Simulation summary

At the rVV10 level, Ba2SeS2 [C2/m] (remark: doubtful: it includes the strain energy of another functional's geometry) shows an enthalpy of mixing ΔH_mix from the P-1 end members Ba2Se3 and Ba2S3 of -38.65 meV/atom.
According to AM05, Ba2Se2S [P-1] (remark: doubtful: it includes the strain energy of another functional's geometry) has an enthalpy of mixing ΔH_mix from the P-1 end members Ba2Se3 and Ba2S3 of 30.72 meV/atom.